Calculated properties

- 6-atom Zn cluster on θ-TaN(0001) with a full layer of NH in the sites of the next N, lowest form found, unreacted with the surface: DFT (PBEsol) (remark: the same calculation in r2SCAN+rVV10 missed its lab check; includes a change of depth between the clusters; an idealized termination) energy cost of dividing into two surface-bound clusters with 3 and 3 atoms 2.04 eV